Relaxed structures from a DFT study of S on C's site at the C core of the 30° Shockley partial in SiC (F-43m)

They can include metastable forms and reference structures, such as a clean host or a free molecule. Learned potentials proposed many of the starting structures, and made any amorphous part.

The defect in the dipole's cell (C287SSi288), relaxed in r2SCAN:
576
Lattice="16.4965 -15.1155 0.7512 15.6266 15.1155 -0.6638 0 0 12.3218" pbc="T T T"
C 9.609 7.231 -0.276
Si 20.344 5.35 -0.167
C 20.324 7.231 -0.171
Si 11.406 7.855 -0.192
Si 22.095 7.866 -0.227
C 11.423 9.748 -0.169
C 16.86 2.199 -0.058
Si 13.282 2.828 -0.096
Si 18.622 2.833 -0.082
C 13.228 4.714 -0.145
C 18.576 4.717 -0.125
Si 15.009 5.34 -0.124
C 14.99 7.227 -0.133
Si 16.77 7.854 -0.128
C 16.775 9.741 -0.102
Si 13.218 10.371 -0.107
Si 18.553 10.368 -0.122
C 18.584 12.258 -0.064
Si 11.661 0.306 0.024
C 13.264 12.261 -0.035
Si 15.061 12.898 -0.015
C 9.928 -0.345 0.069
Si 9.974 -2.231 0.222
Si 20.635 -2.187 0.177
C 22.52 -5.332 0.315
C 24.32 -2.761 0.332
Si 8.243 -4.779 0.362
Si 24.314 -4.682 0.385
C 8.229 -2.909 0.359
C 6.461 -5.378 0.457
Si 4.734 -2.228 0.546
Si 26.147 -2.175 0.653
C 4.793 -0.327 0.657
Si 3.057 0.314 0.724
C 31.667 -0.322 0.848
Si 29.917 0.317 0.899
C 3.234 2.211 0.912
Si 5.047 2.851 0.949
C 26.299 -0.287 0.956
C 5.093 4.732 1.048
Si 26.522 2.893 1.137
C 26.546 4.763 1.168
Si 6.903 5.322 1.179
Si 8.708 7.873 1.237
C 8.791 2.171 1.314
C 24.75 2.348 1.257
C 10.53 4.713 1.325
Si 22.996 5.388 1.286
C 22.985 7.257 1.295
Si 10.59 2.833 1.379
Si 21.274 2.847 1.4
C 15.907 4.712 1.425
C 21.238 4.73 1.365
Si 12.321 5.34 1.378
Si 17.681 5.34 1.416
C 12.306 7.228 1.363
C 17.658 7.223 1.408
Si 19.432 7.847 1.382
Si 14.095 7.854 1.405
C 14.105 9.743 1.433
C 19.424 9.727 1.406
Si 15.891 10.371 1.449
C 23.087 -0.31 1.49
Si 19.605 0.321 1.548
C 14.19 2.197 1.467
C 19.519 2.206 1.463
Si 15.959 2.827 1.47
C 15.93 12.261 1.511
Si 17.715 12.898 1.499
C 12.543 -0.326 1.597
C 17.851 -0.317 1.579
Si 14.295 0.31 1.569
Si 9.185 0.366 1.573
Si 24.725 0.529 1.592
C 14.395 -12.903 1.694
Si 16.177 -12.27 1.673
C 16.228 -10.38 1.731
Si 18.014 -9.751 1.741
C 14.45 -5.348 1.748
Si 16.223 -4.719 1.735
C 16.178 -2.833 1.683
Si 12.618 -2.212 1.693
Si 17.947 -2.202 1.68
Si 12.69 -9.738 1.779
C 12.693 -7.858 1.795
C 18.031 -7.861 1.763
Si 14.467 -7.232 1.763
Si 19.818 -7.235 1.797
C 19.811 -5.344 1.778
Si 10.894 -4.738 1.806
Si 21.598 -4.711 1.826
C 10.862 -2.856 1.76
C 21.558 -2.823 1.761
Si 23.334 -2.159 1.784
C 23.415 -7.884 1.915
Si 9.139 -7.25 1.888
C 9.127 -5.378 1.897
Si 7.359 -2.503 1.949
C 25.219 -5.331 1.962
Si 5.565 -4.787 2.021
Si 27.024 -4.727 2.111
C 5.571 -2.905 2.065
C 27.063 -2.835 2.188
Si 5.468 0.403 2.25
Si 28.879 -2.217 2.264
S 7.372 -0.409 2.34
C 2.181 -0.319 2.273
Si 0.429 0.316 2.322
C 29.022 -0.323 2.417
Si 27.291 0.322 2.505
C 5.921 2.212 2.517
C 27.375 2.222 2.646
Si 25.662 5.382 2.73
Si 7.802 2.748 2.786
Si 23.891 2.947 2.825
C 7.804 4.662 2.762
C 23.878 4.799 2.815
Si 9.604 5.32 2.839
C 9.606 7.227 2.806
C 22.165 2.225 2.94
C 13.225 4.709 2.936
Si 20.345 5.348 2.914
C 14.988 7.224 2.948
C 20.324 7.228 2.91
Si 11.403 7.853 2.89
Si 22.096 7.857 2.857
C 11.418 9.749 2.912
Si 22.225 0.332 3.04
C 11.5 2.181 2.961
C 16.862 2.199 3.022
Si 13.28 2.822 2.987
Si 18.624 2.832 2.998
C 18.577 4.716 2.955
Si 15.007 5.337 2.958
Si 16.768 7.851 2.954
C 16.772 9.739 2.98
Si 13.214 10.371 2.975
Si 18.55 10.364 2.965
C 13.255 12.263 3.048
C 18.579 12.255 3.018
C 15.202 -0.32 3.12
C 20.489 -0.309 3.116
Si 11.662 0.293 3.141
Si 16.954 0.313 3.105
Si 15.051 12.898 3.067
C 17.05 -12.903 3.202
Si 18.844 -12.271 3.214
C 13.518 -2.841 3.236
C 18.857 -2.831 3.245
Si 15.279 -2.205 3.21
C 9.914 -0.355 3.214
Si 13.524 -12.266 3.253
C 13.566 -10.377 3.303
C 18.901 -10.38 3.282
Si 20.696 -9.755 3.336
Si 15.345 -9.749 3.28
C 15.355 -7.861 3.3
Si 11.805 -7.238 3.346
Si 17.136 -7.233 3.3
C 11.79 -5.36 3.334
C 17.123 -5.346 3.284
Si 13.557 -4.724 3.288
Si 18.903 -4.718 3.301
Si 9.987 -2.245 3.312
Si 20.631 -2.193 3.262
C 10.034 -7.869 3.406
C 20.719 -7.86 3.352
Si 22.515 -7.238 3.427
C 22.521 -5.329 3.395
C 24.329 -2.751 3.409
C 6.463 -5.386 3.542
Si 8.252 -4.801 3.481
Si 24.317 -4.678 3.464
C 8.24 -2.929 3.501
Si 4.728 -2.238 3.652
Si 26.176 -2.187 3.73
C 4.792 -0.333 3.8
C 31.646 -0.321 3.932
Si 3.046 0.314 3.861
C 26.414 -0.319 4.047
Si 29.897 0.317 3.988
Si 24.771 0.527 3.956
C 3.226 2.209 4.003
Si 5.037 2.841 4.074
C 5.09 4.726 4.138
Si 26.535 2.899 4.221
C 26.551 4.766 4.249
C 24.779 2.341 4.343
Si 6.9 5.32 4.266
Si 8.706 7.872 4.319
C 8.749 2.115 4.401
C 10.517 4.687 4.405
C 21.236 4.728 4.446
Si 22.994 5.386 4.376
C 12.301 7.219 4.443
C 22.986 7.25 4.379
C 14.194 2.196 4.547
C 19.516 2.206 4.544
Si 10.556 2.788 4.464
Si 15.962 2.827 4.55
Si 21.27 2.846 4.484
C 15.908 4.712 4.505
Si 12.311 5.327 4.459
Si 17.681 5.34 4.496
C 17.659 7.223 4.489
Si 14.091 7.848 4.485
Si 19.433 7.849 4.463
C 14.102 9.738 4.512
C 19.428 9.729 4.487
Si 15.887 10.367 4.53
C 23.196 -0.274 4.596
Si 14.312 0.31 4.647
Si 19.594 0.321 4.638
C 15.922 12.257 4.59
Si 17.703 12.895 4.584
C 12.575 -0.332 4.675
C 17.845 -0.317 4.664
C 14.387 -12.902 4.776
Si 16.171 -12.269 4.756
C 16.225 -10.379 4.812
Si 18.012 -9.749 4.824
C 18.03 -7.859 4.844
Si 14.467 -7.231 4.845
C 14.451 -5.348 4.831
Si 16.223 -4.719 4.816
C 10.88 -2.87 4.837
C 16.178 -2.834 4.765
C 21.574 -2.809 4.841
Si 12.631 -2.218 4.773
Si 17.945 -2.202 4.762
Si 8.935 0.242 4.793
Si 12.693 -9.736 4.86
C 12.695 -7.857 4.877
Si 19.819 -7.232 4.88
C 19.815 -5.34 4.859
Si 10.903 -4.751 4.886
Si 21.604 -4.704 4.907
Si 23.363 -2.141 4.871
C 23.413 -7.886 4.995
Si 9.147 -7.274 4.967
C 9.149 -5.421 4.975
C 25.216 -5.331 5.043
Si 5.574 -4.77 5.106
Si 7.344 -2.318 5.112
Si 27.021 -4.729 5.197
C 5.574 -2.898 5.154
C 27.056 -2.836 5.281
Si 28.87 -2.211 5.352
C 2.147 -0.325 5.36
Si 0.412 0.318 5.404
Si 5.698 0.293 5.398
C 28.995 -0.316 5.519
Si 27.242 0.335 5.604
C 5.945 2.18 5.604
C 7.334 -0.5 5.668
C 27.372 2.229 5.733
C 7.805 4.667 5.841
Si 25.661 5.376 5.814
Si 7.796 2.749 5.865
Si 23.896 2.904 5.895
C 23.882 4.774 5.892
Si 9.603 5.318 5.918
C 9.606 7.226 5.885
Si 22.095 7.859 5.936
C 11.505 2.181 6.036
C 22.161 2.225 6.016
C 13.226 4.709 6.015
C 18.576 4.716 6.036
Si 15.007 5.337 6.037
Si 20.344 5.347 5.995
C 14.987 7.224 6.028
C 20.324 7.226 5.99
Si 11.403 7.851 5.97
Si 16.768 7.851 6.034
C 11.42 9.745 5.992
Si 18.548 10.364 6.043
Si 22.259 0.343 6.103
C 16.862 2.199 6.103
Si 13.279 2.823 6.064
Si 18.623 2.832 6.08
C 16.77 9.737 6.06
Si 13.214 10.368 6.055
C 18.565 12.25 6.097
C 13.258 12.259 6.126
Si 15.052 12.897 6.149
C 9.982 -0.37 6.248
C 15.199 -0.32 6.208
C 20.505 -0.304 6.181
Si 11.679 0.294 6.191
Si 16.951 0.313 6.19
C 17.044 -12.902 6.284
Si 13.521 -12.266 6.338
Si 18.839 -12.268 6.302
C 13.519 -2.841 6.323
C 18.86 -2.829 6.325
Si 15.279 -2.205 6.294
Si 20.634 -2.187 6.338
C 13.565 -10.376 6.386
C 18.898 -10.378 6.363
Si 20.695 -9.759 6.423
Si 15.343 -9.748 6.363
C 15.355 -7.86 6.381
C 20.718 -7.863 6.435
Si 11.804 -7.24 6.431
Si 17.135 -7.232 6.381
C 11.791 -5.361 6.421
C 17.123 -5.345 6.365
Si 13.557 -4.724 6.372
Si 18.904 -4.716 6.382
Si 9.998 -2.259 6.382
C 10.034 -7.874 6.494
Si 22.514 -7.24 6.509
C 22.519 -5.332 6.476
Si 8.263 -4.828 6.532
Si 24.313 -4.682 6.546
C 8.282 -3.007 6.523
C 24.32 -2.761 6.493
C 6.466 -5.391 6.617
Si 4.705 -2.227 6.725
Si 26.146 -2.175 6.814
C 4.726 -0.334 6.848
Si 3.033 0.319 6.925
C 31.648 -0.323 7.014
C 26.299 -0.287 7.117
Si 29.906 0.318 7.062
C 3.225 2.212 7.081
Si 5.053 2.814 7.147
C 5.094 4.712 7.22
Si 26.521 2.892 7.301
C 26.546 4.761 7.335
Si 6.902 5.317 7.346
C 7.37 -0.512 7.423
C 24.75 2.347 7.419
Si 22.996 5.387 7.448
Si 8.707 7.871 7.398
C 8.787 2.14 7.465
Si 10.569 2.806 7.537
C 10.527 4.699 7.483
C 21.238 4.729 7.526
Si 12.316 5.333 7.539
C 12.304 7.224 7.524
C 22.987 7.253 7.457
Si 19.435 7.853 7.541
C 14.19 2.196 7.627
C 19.519 2.206 7.625
Si 15.959 2.827 7.63
Si 21.274 2.846 7.562
C 15.908 4.712 7.585
Si 17.681 5.341 7.576
C 17.66 7.225 7.568
Si 14.092 7.851 7.566
C 14.103 9.74 7.593
C 19.432 9.733 7.563
Si 15.889 10.369 7.611
C 17.853 -0.317 7.744
C 23.087 -0.31 7.651
Si 9.011 0.258 7.708
Si 14.297 0.31 7.732
Si 19.606 0.321 7.711
C 15.923 12.258 7.672
Si 17.706 12.898 7.663
Si 16.171 -12.268 7.838
C 16.18 -2.833 7.848
Si 17.947 -2.201 7.843
C 12.553 -0.327 7.759
Si 24.725 0.529 7.753
C 14.389 -12.902 7.857
C 16.225 -10.378 7.894
Si 12.69 -9.738 7.943
Si 18.01 -9.749 7.906
C 18.029 -7.86 7.926
Si 14.467 -7.232 7.927
C 14.451 -5.348 7.913
C 19.811 -5.344 7.94
Si 16.224 -4.718 7.898
C 10.875 -2.863 7.925
C 21.557 -2.823 7.923
Si 12.623 -2.213 7.856
Si 23.333 -2.159 7.945
C 12.693 -7.858 7.96
Si 19.817 -7.234 7.961
Si 10.897 -4.743 7.97
Si 21.597 -4.712 7.988
Si 7.372 -2.313 8.011
C 23.414 -7.887 8.075
Si 9.144 -7.262 8.054
C 9.14 -5.405 8.061
C 25.218 -5.332 8.123
Si 5.579 -4.758 8.176
C 5.591 -2.887 8.209
Si 27.023 -4.728 8.272
C 27.061 -2.835 8.35
Si 5.8 0.254 8.326
Si 28.877 -2.218 8.427
C 2.148 -0.323 8.438
Si 0.415 0.317 8.488
C 29.018 -0.324 8.582
Si 27.288 0.322 8.669
C 5.99 2.148 8.671
C 27.373 2.222 8.81
Si 7.822 2.744 8.933
C 7.813 4.666 8.918
Si 25.662 5.386 8.897
Si 23.891 2.949 8.987
C 23.878 4.801 8.978
Si 9.608 5.321 8.996
C 9.608 7.229 8.965
Si 22.097 7.87 9.013
C 11.498 2.187 9.116
C 22.165 2.226 9.102
Si 13.275 2.822 9.144
C 13.226 4.71 9.096
C 18.577 4.717 9.116
Si 15.007 5.338 9.118
Si 20.345 5.351 9.074
C 14.99 7.225 9.108
C 20.326 7.232 9.07
Si 11.404 7.855 9.05
Si 16.77 7.853 9.113
C 16.776 9.74 9.139
C 11.419 9.75 9.073
Si 13.215 10.371 9.136
Si 18.556 10.37 9.12
Si 22.225 0.333 9.202
C 16.861 2.199 9.183
Si 18.623 2.833 9.159
C 13.255 12.263 9.21
C 18.587 12.257 9.17
Si 15.052 12.898 9.23
C 9.867 -0.345 9.31
C 15.197 -0.319 9.285
C 20.49 -0.309 9.279
Si 11.617 0.301 9.262
Si 16.951 0.313 9.268
C 17.045 -12.901 9.364
Si 13.522 -12.266 9.417
Si 18.844 -12.27 9.378
C 18.899 -10.379 9.444
Si 15.343 -9.748 9.444
C 17.123 -5.345 9.447
C 13.515 -2.839 9.403
C 18.858 -2.83 9.408
Si 9.96 -2.226 9.45
Si 15.276 -2.204 9.374
Si 20.631 -2.193 9.424
C 13.565 -10.377 9.467
Si 20.698 -9.763 9.499
C 15.355 -7.86 9.463
C 20.719 -7.864 9.514
Si 11.804 -7.234 9.512
Si 17.135 -7.232 9.462
C 11.789 -5.356 9.503
Si 13.556 -4.722 9.453
Si 18.903 -4.717 9.463
C 10.034 -7.865 9.577
Si 22.515 -7.24 9.588
C 22.521 -5.33 9.556
Si 8.238 -4.756 9.596
Si 24.317 -4.679 9.625
C 8.224 -2.887 9.575
C 24.329 -2.751 9.57
C 6.463 -5.375 9.696
Si 4.746 -2.221 9.789
Si 26.175 -2.187 9.892
C 4.833 -0.334 9.876
Si 3.096 0.31 9.963
C 31.643 -0.322 10.098
Si 24.771 0.527 10.118
C 26.413 -0.32 10.21
Si 29.896 0.317 10.153
C 3.243 2.206 10.151
Si 5.07 2.803 10.208
C 5.101 4.707 10.29
Si 26.535 2.901 10.385
C 26.551 4.768 10.413
Si 6.905 5.316 10.42
C 8.784 2.156 10.549
C 24.78 2.342 10.504
Si 22.995 5.394 10.536
C 22.985 7.262 10.539
Si 8.707 7.873 10.477
Si 10.565 2.809 10.618
Si 21.27 2.849 10.645
C 10.529 4.703 10.565
C 21.236 4.732 10.607
Si 12.317 5.335 10.618
C 12.306 7.226 10.603
C 17.661 7.226 10.649
Si 14.095 7.852 10.645
Si 19.435 7.854 10.621
C 19.432 9.735 10.645
C 14.19 2.197 10.706
C 19.516 2.207 10.705
Si 15.959 2.827 10.71
C 15.909 4.713 10.666
Si 17.682 5.342 10.656
C 14.107 9.742 10.672
Si 15.893 10.37 10.688
C 15.933 12.26 10.75
Si 17.721 12.896 10.733
C 12.536 -0.325 10.821
C 17.843 -0.316 10.825
C 23.196 -0.273 10.757
Si 8.925 0.276 10.821
Si 14.289 0.311 10.802
Si 19.593 0.322 10.799
C 14.387 -12.903 10.938
Si 16.171 -12.269 10.916
C 16.177 -2.833 10.928
Si 12.611 -2.21 10.93
Si 17.944 -2.201 10.924
C 16.225 -10.379 10.974
Si 12.693 -9.735 11.023
Si 18.012 -9.749 10.984
C 12.695 -7.855 11.04
C 18.031 -7.859 11.005
Si 14.467 -7.23 11.007
Si 19.819 -7.231 11.039
C 14.45 -5.347 10.993
C 19.815 -5.339 11.019
Si 10.891 -4.73 11.044
Si 16.223 -4.718 10.978
C 10.853 -2.848 10.996
C 21.575 -2.809 11.003
Si 23.363 -2.141 11.033
Si 9.137 -7.243 11.126
C 9.126 -5.371 11.125
Si 21.604 -4.704 11.068
Si 7.343 -2.24 11.144
C 7.352 -0.462 11.098
C 23.415 -7.887 11.155
C 25.217 -5.331 11.204
Si 5.577 -4.752 11.257
C 5.584 -2.885 11.302
Si 27.022 -4.728 11.357
C 27.057 -2.835 11.443
Si 28.872 -2.211 11.514
C 2.182 -0.323 11.492
Si 5.793 0.282 11.453
Si 0.434 0.316 11.553
C 28.997 -0.317 11.683
Si 27.244 0.335 11.767
C 5.968 2.179 11.763
C 27.374 2.228 11.894
Si 7.808 2.753 12.001
C 7.812 4.671 12.002
Si 25.658 5.386 11.973
Si 23.896 2.907 12.055
C 23.882 4.779 12.052
Si 9.608 5.326 12.074
C 11.506 2.193 12.199
C 22.161 2.227 12.177
C 20.505 -0.303 12.341
Si 16.944 0.313 12.348
Si 22.259 0.344 12.264
C 17.053 -12.903 12.44
Si 18.85 -12.272 12.445
C 15.187 -0.319 12.363
Si 13.522 -12.267 12.499
C 13.566 -10.377 12.547
C 18.903 -10.381 12.52
Si 15.344 -9.748 12.523
C 15.356 -7.861 12.542
Si 17.136 -7.232 12.542
C 17.124 -5.345 12.526
Si 13.552 -4.721 12.531
Si 18.905 -4.716 12.542
C 13.509 -2.837 12.479
C 18.86 -2.829 12.485
Si 15.272 -2.204 12.452
Si 20.699 -9.758 12.568
C 20.719 -7.862 12.59
Si 11.802 -7.233 12.589
C 11.783 -5.353 12.578
C 10.028 -7.857 12.65
Si 22.515 -7.24 12.667
